Simulation summary

At the transition-state theory on rev-vdW-DF2//r2SCAN+rVV10 level, trimethylaluminium adsorbed on a full inhibitor layer of (dimethylamino)trimethylsilane (bound by SiMe3(NMe2) + H* → SiC3H9* + C2H7N; 2.8 per nm²) on amorphous SiO2 with 4.1 OH per nm² (1.45 nm² cell) (remark: not checked against measurements; one patch of a glass that a learned potential made; the slab has a lower form; with estimated vibrations) shows an Arrhenius activation energy Ea,des for desorption of the intact molecule, T = 250 °C of 0.35 eV, a 150 °C rate constant for desorption as the intact molecule, as log10(k/s⁻¹) of 11.7, a 250 °C rate constant for desorption as the intact molecule, as log10(k/s⁻¹) of 12.5 and a 350 °C rate constant for desorption as the intact molecule, as log10(k/s⁻¹) of 13.0.
At the transition-state theory on rev-vdW-DF2//r2SCAN+rVV10 level, HfI4 adsorbed on a full inhibitor layer of acetic acid (bound by AcOH + NH2* → C2H3O2* + NH3; 4.3 per nm²) on NH₂/NH-terminated amorphous Si₃N₄ (4.3 NH₂/nm², 4.3 NH/nm²) (slab cell with a surface area of 1.16 nm²) (remark: not checked against measurements; one patch of a glass that a learned potential made; the slab has a lower form; with estimated vibrations) shows an Arrhenius activation energy Ea,des for desorption of the intact molecule, T = 250 °C of 1.08 eV, a 150 °C rate constant for desorption as the intact molecule, as log10(k/s⁻¹) of 6.3, a 250 °C rate constant for desorption as the intact molecule, as log10(k/s⁻¹) of 8.8 and a 350 °C rate constant for desorption as the intact molecule, as log10(k/s⁻¹) of 10.5.